aqueous GeH(GeH3)2-H + OH⁻ reaction (Ge–H scission in a cluster model of Ge), 3 further explicit waters, etchant at 1 mol/L, direct path with no adduct / PBE0-D3(BJ)/SMD//B3LYP-D4 (remark: this method missed its lab check; the change with temperature is unreliable; rough, as its top isn't a saddle; ωB97M-V's barriers for Ge and SiGe are far above those from measured etch rates) / log10 k (Eyring, per bond, k in s⁻¹, 80 °C, 1 M etchant): -6.9
aqueous cleavage of the Si-Sb bond of SiH2(OH)-SbH2 (a cluster model of antimony-doped silicon) by OH⁻, 3 further explicit waters, etchant at 1 mol/L, associative path / DLPNO-CCSD(T)/CBS//B3LYP-D4 plus ωB97M-V/SMD solvation (remark: this method missed its lab check; the change with temperature is unreliable) / log10 k (Eyring, per bond, k in s⁻¹, 80 °C, 1 M etchant): 3.6
aqueous-phase reaction of the HF2⁻ anion with the cyclic silicon nitride cluster Si(OH)2NH(SiH2NH)3 that breaks the Si–N bond of Si(OH)2-NH, 3 further explicit waters, etchant at 1 mol/L, associative path / LC-ωPBE-D3(BJ)/SMD//B3LYP-D4 (remark: this method missed its lab check; the change with temperature is unreliable; ωB97M-V's Si-N barriers are far below those from measured etch rates) / log10 k (Eyring, per bond, k in s⁻¹, 80 °C, 1 M etchant): 2.2
Si-N cleavage by F⁻(aq) + NH4⁺(aq) in SiF3-NHSiH3 (SiN cluster model), 3 further explicit waters, etchant at 1 mol/L, its parts already together, associative path / ωB97M-V/C-PCM//B3LYP-D4 (remark: this method missed its lab check; the change with temperature is unreliable; ωB97M-V's Si-N barriers are far below those from measured etch rates) / log10 of the pseudo-first-order Eyring rate constant per bond in s⁻¹ at 80 °C and 1 mol/L preassociated etchant: 7.4
Ge–Si oxidation by HO2⁻(aq) in SiGe modeled as the GeH2(SiH3)-SiH3 cluster, 1 further explicit water, etchant at 1 mol/L, multistep oxidation / ωB97M-V/C-PCM//B3LYP-D4 (remark: this method missed its lab check; the change with temperature is unreliable; with so few waters the separated reactants lie too high, so the etchant seems too reactive; ωB97M-V's barriers for Ge and SiGe are far above those from measured etch rates) / log10 k (Eyring, per bond, k in s⁻¹, 80 °C, 1 M etchant): 6.8
H2PO4⁻-promoted Si–O bond hydrolysis of the SiO2 cluster model Si(OH)2F-OSi(OH)3 in water, 3 further explicit waters, etchant at 1 mol/L, associative path / LC-ωPBE-D3(BJ)/SMD//B3LYP-D4 (remark: this method missed its lab check; the change with temperature is unreliable) / log10 k (Eyring, per bond, k in s⁻¹, 80 °C, 1 M etchant): 3.8 / log10 k (Eyring, per bond, k in s⁻¹, 160 °C, 1 M etchant): 4.0
aqueous Si(OH)F2-OSiH3 + F⁻ reaction (Si–O cleavage, SiO2 cluster model), no further explicit waters, etchant at 1 mol/L, associative path / ωB97M-V/C-PCM//B3LYP-D4 (remark: this method missed its lab check; the change with temperature is unreliable; with so few waters the separated reactants lie too high, so the etchant seems too reactive) / log10 k (Eyring, per bond, k in s⁻¹, 80 °C, 1 M etchant): -1.2
aqueous cleavage of the Si-H bond of Si(SiH3)(NH2)(OH)-H (a cluster model of silicon with nitrogen) by OH⁻, 3 further explicit waters, etchant at 1 mol/L, associative path / PBE0-D3(BJ)/SMD//B3LYP-D4 (remark: this method missed its lab check; the change with temperature is unreliable) / log10 k (Eyring, per bond, k in s⁻¹, 80 °C, 1 M etchant): 5.0